With r²SCAN, we obtain for a (015) slab of B8Mn3Mo3 in Pmm2, No. 25 a surface energy σ of 2.21 J/m2.
With r²SCAN, we obtain for L12 Fe3Ni a total magnetic moment per atom of 2.29 Bohr magnetons per atom.
Calculations on FeInF6 in R-3 with r²SCAN+U yield a G of 29 GPa and an elastic modulus (E) of 61 GPa.
With r²SCAN, we obtain for a (001) slab of Cd3Mg2S4Te in P21, No. 4 a surface energy σ of 0.41 J/m2.
Calculations on CoGeMn2 in I-4m2, No. 119 with r²SCAN yield a bulk modulus B0 of 126 GPa.
With r²SCAN+rVV10, we obtain for a (100) slab of BPSi2 in Cc, No. 9 (remark: may be polar) a surface energy σ of 1.85 J/m2.
Calculations on Ti3CuGa2 in Cmmm with r²SCAN yield a maximum magnetic moment on an individual atom of 0.80 Bohr magnetons, a Js of 0.00 T, a modulus of the electron spin polarization P(EF) of 0.00 % and an energy change from FM to the most stable non-FM ordering of -6 meV per magnetic atom.
With r²SCAN+rVV10, we obtain for a (130) slab of germanium(IV) selenide in Ibam, No. 72 a surface energy σ of 0.14 J/m2.